{"compound": "Mg2AlTaO6", "space_group": "Fm-3m", "method": "r²SCAN+rVV10", "remark": "doubtful", "hole eff. mass (directional harmonic avg.) [m_e]": 1.370}
{"compound": "SnGeSi2O8", "space_group": "P3", "method": "DFT (PBEsol)", "remark": "doubtful", "hole eff. mass (directional harmonic avg.) [m_e]": 2.981}
{"compound": "LiCaHGeO4", "space_group": "P21", "system": "lattice parameters set to LiCaHSiO4 values", "method": "DFT (PBEsol)", "hole eff. mass (directional harmonic avg.) [m_e]": 1.721}
{"compound": "willemite-II Si3N4", "system": "-2.4% (111) biaxial strain", "method": "DFT (PBEsol)", "remark": "doubtful", "hole eff. mass (directional harmonic avg.) [m_e]": 1.259, "strain energy per atom [meV/atom]": 21.97}
{"compound": "SnGeSiS6", "space_group": "Cc", "method": "DFT-LDA", "remark": "doubtful", "hole eff. mass (directional harmonic avg.) [m_e]": 0.906}
{"compound": "Sn3SO6", "space_group": "Cmcm", "system": "under 2 GPa pressure", "method": "rSCAN", "remark": "doubtful", "hole eff. mass (directional harmonic avg.) [m_e]": 4.999}
{"compound": "beta-TaNO", "space_group": "P21/c", "system": "-1.2% uniaxial strain along [001]", "method": "r2SCAN meta-GGA", "remark": "doubtful", "hole eff. mass (directional harmonic avg.) [m_e]": 1.220}
{"compound": "BN", "space_group": "Fmm2", "system": "[010] axis strained uniaxially by -1%", "method": "rev-vdW-DF2", "hole eff. mass (directional harmonic avg.) [m_e]": 0.922, "strain energy per atom [meV/atom]": 0.155, "uniaxial stress σ (positive in tension) [GPa]": -0.366}
{"compound": "HfSiO4", "space_group": "P2/c", "system": "under 8 GPa pressure", "method": "DFT (PBE)", "remark": "doubtful", "hole eff. mass (directional harmonic avg.) [m_e]": 1.948}
{"compound": "Si8CGe7", "space_group": "C2", "method": "DFT (PBEsol)", "remark": "doubtful: the gap is so narrow that the bands may be inverted", "hole eff. mass (directional harmonic avg.) [m_e]": 0.202}
{"compound": "SiGe", "space_group": "P21/m", "method": "r2SCAN meta-GGA", "hole eff. mass (directional harmonic avg.) [m_e]": 0.155}
{"compound": "Cd3Be3SSe5", "space_group": "P3m1", "system": "-3% (0001) biaxial strain", "method": "PBEsol+D3", "hole eff. mass (directional harmonic avg.) [m_e]": 0.355}
{"compound": "corundum-type Ga2O3", "system": "+1.6% (0001) biaxial strain, out-of-plane dimension fixed", "method": "DFT (PBEsol)", "hole eff. mass (directional harmonic avg.) [m_e]": 1.469, "strain energy per atom [meV/atom]": 7.964, "direction-averaged in-plane stress σip (positive for tension) [GPa]": 8.340}
{"compound": "rutile MgF2", "space_group": "P42/mnm", "system": "[110] axis strained uniaxially by +1.6%", "method": "r2SCAN meta-GGA", "hole eff. mass (directional harmonic avg.) [m_e]": 3.128}
{"compound": "SnPbSSe", "system": "2D sheet", "method": "revPBE", "hole eff. mass (directional harmonic avg.) [m_e]": 0.192}
{"compound": "alpha-Ga4GeO8", "space_group": "C2/m", "system": "shear strain of +4.5% between the [010] and [001] directions", "method": "DFT-LDA", "hole eff. mass (directional harmonic avg.) [m_e]": 2.972}